Computed values

When wurtzite ZnO doped with 25% Cd on the cation sites ((0001) epitaxial film, -2% biaxial strain, alloy modeled by one Zn36Cd12O48 SQS) is calculated with r²SCAN+rVV10 (remark: not checked against measurements), the longitudinal sound velocity v33^D is 6.22 km/s.
When the etch step (*O)SiF3 + HCOOH(g) → *OH + SiF3(OCHO)(g) (HCOOH breaking the last Si-O back bond; once the site has reacted with 2 HF) on amorphous SiO2 with a surface OH concentration of 4.1 × 10¹⁴ cm⁻² (Si site, reactant r(Si-F) = 1.56, 1.57, 1.57 Å and r(Si-O) = 1.60 Å, rupture of the 1.60 Å bond, A_cell = 1.45 nm²) is calculated with rev-vdW-DF2//r²SCAN+rVV10 (remark: r2SCAN+rVV10 missed its lab check on barriers; a better way to the gas may need less; a higher saddle may lie on the way; one patch of a glass that a learned potential made; one site of one small amorphous model; the saddle covers only a later part of the step; the surface is metastable, as it has a lower form), the overall reaction barrier, taken as the greatest climb from any state to a later one on the energy profile including desorption is 1.12 eV.
We ran PBEsol on an unsupported 0.8-nm-thick nanosheet with (110) faces, made of CoAl [Pm-3m] (4-atomic-layer slab, ordered N adsorption on the top side at a coverage of 8.9 × 10¹⁴ atoms/cm²) (remark: this method missed its lab check on elements' work functions; the adsorbed layer is unstable against desorbing as molecules) and found that its work function Φ averaged over both faces is 5.19 eV.
We ran PBE0-D3(BJ)/SMD//B3LYP-D4 with no outer waters on the aqueous conversion of [Zn(C2H7NO)(H2O)4]²⁺ (octahedral, singlet, ligand bound by 1 alcohol OH and 1 amine N, protonated at coordinated alcohol O) to [Zn(C2H7NO)(H2O)3]²⁺ (trigonal bipyramidal, singlet, ligand bound by 1 alcohol OH and 1 amine N, protonated at coordinated alcohol O) (balanced by liquid water; ligand, in any protonation state: ethanolamine) (remark: not checked against measurements) and found that its ΔG⦵ at 25 °C is 6.0 kJ mol⁻¹.
When BO adsorbed on W(110) is calculated with r²SCAN+rVV10//rev-vdW-DF2 (remark: the same calculation in rev-vdW-DF2 missed its lab check), the E_form (ref. BH3(g), H2O(g), H2(g)) is -2.82 eV.
When the reaction RuCl2(CO)3(g) → Ru(s) + Cl2(g) + 3 CO(g) is calculated with ωB97M-V with measured sublimation enthalpies (remark: this method missed its lab check), the ΔH_rxn(298 K) is 2.52 eV.
We ran PBE0-D3(BJ) on r²SCAN+rVV10 geometries on the reaction Si-H + NH3 → Si-NH2 + H2 of one molecule with one Si-H bond in a-SiCN:H with 21 at.% H (modeled as Si46N32C26H28) (Si–H 1.49 Å, one bond taken as typical, target Si bearing 1 H, 1 N and 2 C, outgoing H linked to 1 Si) (remark: the same calculation in r2SCAN+rVV10 missed its lab check on reaction energies; the glass is a bond-switching model; other bonds change too; this glass's gap and easiest reactions may be those of defects) and found that its reaction energy ΔE (from the isolated molecule and bare glass, byproduct released as gas, negative if favorable) is -0.10 eV.
When adsorbed HfF4 on clean RuO2(110) (adsorbed without dissociation, 0.85/nm²) is calculated with rev-vdW-DF2, the shortest bond length between an Hf atom of the adsorbate and an O atom of the surface is 2.24 angstrom.
When Al(CH3)3 adsorbed on Rh(211) is calculated with detailed balance with unit sticking on rev-vdW-DF2 (remark: this method missed its lab check on binding energies; some starts fell apart, so it may be short-lived), the log10 of the rate constant for desorption in s⁻¹ at 200 °C is -5.9, the log10 of the rate constant for desorption in s⁻¹ at 300 °C is -1.7 and the log10 of the rate constant for desorption in s⁻¹ at 400 °C is 1.3.
We ran harmonic transition-state theory on optB88-vdW//rev-vdW-DF2 on the reaction TiI4* + Si* → TiI3* + SiI* on Si-terminated C54-TiSi2(111) precovered with 8.8 Si per nm² (1.36 nm² of surface per periodic cell) (remark: the same calculation in rev-vdW-DF2 missed its lab check on clean surfaces' barriers; may be too fast, as any rise to the separated fragments isn't counted) and found that its log10 of the forward reaction rate per site in s⁻¹ at unit coverages and 200 °C is 8.2, its log10 of the forward reaction rate per site in s⁻¹ at unit coverages and 300 °C is 8.9 and its log10 of the forward reaction rate per site in s⁻¹ at unit coverages and 400 °C is 9.4.
We ran HSE06 ΔSCF on r²SCAN geometries on chlorine at the carbon position paired with interstitial hydrogen in 4H-SiC [P63mc] (4H polytype, charge 0, on the C site with 4 Si at 1.88 to 1.90 Å, atom: C with 4 Si at 1.83 to 1.91 Å, 3.1 Å from the defect) (remark: such values missed their lab check) and found that its C 1s XPS chemical shift vs. the equivalent site in the defect-free crystal is 0.42 eV and its C 1s core-level binding energy shift relative to the average over C sites in the perfect crystal is 0.39 eV.
When a Zn atom (neighbours O at 1.98, 1.99 and 2.13 Å; H at 1.63 Å; nearest metal Ga at 2.97 Å; 1.63 Å from the defect) at interstitial H (charge -1; as H on metal; nearest metals Zn at 1.6 Å, Ga at 1.8 Å, Zn at 2.8 Å, Zn at 2.9 Å and Ga at 2.9 Å) in amorphous phase of In-Ga-Zn-O with 1:3:2 cation stoichiometry is calculated with HSE06 ΔSCF on r²SCAN geometries (remark: not checked against measurements; a learned potential made the glass; usually not the lowest form at this charge; without the cell's charged background, about 0.2 eV higher per unit of positive charge), the Zn 2p binding energy relative to the average for zinc in the defect-free film is -0.01 eV.